Simulation summary

r2SCAN gives a (11-20)-oriented surface of SrMgAu2Zn2 (P-3m1) (4.5 Å thin film) a N(E) within ~0.2 eV of EF of 0.495 states/eV per atom.

r2SCAN gives a (010)-oriented surface of Ti3Ir2NiInAl2 (Amm2) (12.5 Å thin film) a N(E) within ~0.2 eV of EF of 0.734 states/eV per atom.

r2SCAN gives a (0001)-oriented surface of MoPd2 (R-3m) (6.7 Å thin film) a N(E) within ~0.2 eV of EF of 1.018 states/eV per atom.

rMS-RPBEl gives a (010)-oriented surface of Zr5FePt2 (Pbam) (10.3 Å thin film) a N(E) within ~0.2 eV of EF of 0.901 states/eV per atom.

MS-PBEl predicts that the (11-20) surface of Zr2O (P-3m1) (6.5 Å film) has a N(E) within ~0.2 eV of EF of 0.715 states/eV per atom.

rMS-RPBEl predicts that Sr4Mg5La (P4/mmm) has a N(E) within ~0.2 eV of EF of 0.953 states/eV per atom.

PBEsol predicts that LaPdAuGe2 (P4/nmm) has a N(E) within ~0.2 eV of EF of 0.392 states/eV per atom, a G_VRH of 41.69 GPa, a Hill-averaged Young's modulus of 111.7 GPa, a second-order elastic constant C11 of 173.8 GPa, a second-order elastic constant C12 of 67.97 GPa and a second-order elastic constant C13 of 99.74 GPa.

r2SCAN+SOC gives the (101) surface of Ti3Nb2Ru5 (P4/mmm) (6.0 Å film) a N(E) within ~0.2 eV of EF of 0.936 states/eV per atom.

HSE06 predicts that a (100)-oriented surface of Mg3Ru (I4/mmm) (4.1 Å thin film) has a N(E) within ~0.2 eV of EF of 0.546 states/eV per atom.

r2SCAN gives a film with its surfaces parallel to the (100) planes of W2RuNi (thickness ≈ 8 Å, indexed as {110} in the underlying tetragonal cell, Rh substituted for the outermost Ni) a N(E) within ~0.2 eV of EF of 0.945 states/eV per atom.

LDA gives a (10-10) film of BaCu2Al (about 7 Å thick (on the ordered crystal's own axes), with Au for the outermost Cu) (remark: doubtful) a N(E) within ~0.2 eV of EF of 0.540 states/eV per atom.

MS1 gives a (110)-oriented surface of VWMoRu (F-43m) (4.3 Å thin film) a N(E) within ~0.2 eV of EF of 0.916 states/eV per atom.

HSE06 gives a (110)-oriented surface of Ti3NbRu4 (P4/mmm) (10.8 Å thin film) a N(E) within ~0.2 eV of EF of 0.460 states/eV per atom.

PBEsol predicts that Ti2Ir3Sn2 (R3m) has a N(E) within ~0.2 eV of EF of 1.074 states/eV per atom.

r2SCAN+rVV10 predicts that a (10-11)-oriented surface of Fe2CoNi2 (R-3m) (8.6 Å thin film) has a N(E) within ~0.2 eV of EF of 0.729 states/eV per atom, a spin polarization near the Fermi level of -61.79 % and a maximum local spin moment of 3.150 Bohr magnetons.

HSE03 gives a (10-10)-oriented surface of Ca3CuIn3Si2 (P-62m) (12.5 Å thin film) a N(E) within ~0.2 eV of EF of 0.263 states/eV per atom.

WC predicts that a (10-10)-oriented surface of Au3Cu (R-3m) (8.2 Å thin film) has a N(E) within ~0.2 eV of EF of 0.293 states/eV per atom.

BLYP gives LaPdGaAl (R3m) a N(E) within ~0.2 eV of EF of 0.693 states/eV per atom and a Fermi-surface average of vF of 3.766 10⁵ m/s.

TASK predicts that a (0001)-oriented surface of NbMo6 (R-3m) (6.4 Å thin film) has a N(E) within ~0.2 eV of EF of 0.725 states/eV per atom.

r2SCAN predicts that a (100)-oriented surface of V5Mo2 (C2/m) (4.5 Å thin film) has a N(E) within ~0.2 eV of EF of 1.217 states/eV per atom.

HSE06 predicts that a (110)-oriented surface of Ti3RuPd4 (P4/mmm) (11.2 Å thin film) has a N(E) within ~0.2 eV of EF of 0.453 states/eV per atom.

r2SCAN gives a (100)-oriented surface of BaMgAgGe2 (I-4m2) (4.5 Å thin film) (remark: doubtful) a N(E) within ~0.2 eV of EF of 0.415 states/eV per atom.

LDA gives a (0001)-oriented surface of Ag8Cu (P-31m) (13.9 Å thin film) a N(E) within ~0.2 eV of EF of 0.316 states/eV per atom.

PBEsol gives a film with its surfaces parallel to the (101) planes of Ti3Mo2Zn (thickness ≈ 9 Å, indexed as {310} in the underlying cubic cell, Nb substituted for the outermost Ti) a N(E) within ~0.2 eV of EF of 1.105 states/eV per atom.

r2SCAN predicts that a (010)-oriented surface of disilicon carbide (P2/m) (7.7 Å thin film) has a N(E) within ~0.2 eV of EF of 0.265 states/eV per atom.

PBEsol predicts that the (001) surface of VAu3 (P4/nmm) (13.3 Å film) has a N(E) within ~0.2 eV of EF of 0.739 states/eV per atom.

r2SCAN predicts that a (010)-oriented surface of ScZr2P (Cmcm) (10.4 Å thin film) has a N(E) within ~0.2 eV of EF of 1.032 states/eV per atom.

LDA predicts that the (001) surface of TiTaMo2 (Cmcm) (9.0 Å film) has a N(E) within ~0.2 eV of EF of 1.011 states/eV per atom.

PBEsol gives the (010) surface of CaRhBi (Pnma) (7.0 Å film) a N(E) within ~0.2 eV of EF of 0.784 states/eV per atom.

HSE06 gives a (010)-oriented surface of Ta2Se3 (P21/m) (6.7 Å thin film) a N(E) within ~0.2 eV of EF of 0.202 states/eV per atom.

HSE06 gives a film with its surfaces parallel to the (001) planes of Pt4NiCu4 (with a thickness of about 7 Å, orientation given in the ordered crystal's own axes) a N(E) within ~0.2 eV of EF of 0.468 states/eV per atom.

r2SCAN+D3(BJ)-ATM+SOC predicts that a (001)-oriented surface of In2Al (C2/c) (8.9 Å thin film) (remark: doubtful) has a N(E) within ~0.2 eV of EF of 0.379 states/eV per atom.